{"compound": "Cu substituting for Ru at the Σ5 (310)[001] symmetric tilt grain boundary in RuAl with the CsCl structure", "system": "one solute atom per 0.84 nm²", "method": "RPBE", "remark": "not checked against measurements", "effect of solute on work of separation, per solute atom, Rice-Wang (positive = cohesion-enhancing, negative = embrittling), ground-state solute site on either fracture surface [eV]": -0.66}